LDA gives Pb3Sr (I4/mmm) a net spin moment of 0.00 μB/atom.

r²SCAN+rVV10 gives RbS (P-62m) a net spin moment of 0.00 μB/atom.

r²SCAN predicts that MnBaGe (Amm2) (remark: the magnetic order is undecided) has a net spin moment of 0.53 μB/atom.

r²SCAN gives HgPb2F6 (P-62m) a net spin moment of 0.00 μB/atom.

r²SCAN+U+rVV10 gives vanadium dioxyfluoride (Cm) a net spin moment of 0.00 μB/atom.

r²SCAN+rVV10 gives RbK3Pt2Te4 (Cm) a net spin moment of 0.00 μB/atom.

r²SCAN+U predicts that MnCoCuF6 (P42nm) has a net spin moment of 0.00 μB/atom.

r²SCAN+D3 predicts that Gd6Te2S7 (P-31m) has a net spin moment of 0.00 μB/atom.

r²SCAN gives AlPdLiF6 (P-31c) a net spin moment of 0.00 μB/atom.

r²SCAN+rVV10 gives InHg2NaTe4 (I-42m) a net spin moment of 0.00 μB/atom.

r²SCAN gives L12 SnPd3 a net spin moment of 0.00 μB/atom.

PBE gives lithium zinc thiophosphate (I-4) a net spin moment of 0.00 μB/atom.